Simulation summary

Q: What does r2SCAN+D3(BJ)-ATM give for V6WPd in No. 139?
A: The atomic volume is 13.5 Å^3/atom.